Simulation summary

Crystal	Space group	Functional	Volume [Å³/atom]
monoclinic Ni<sub>2</sub>WTiSi<sub>4</sub>	P2/m	MACE-MPA-0 (machine-learned potential)	13
TaVP2	C2	r2SCAN	15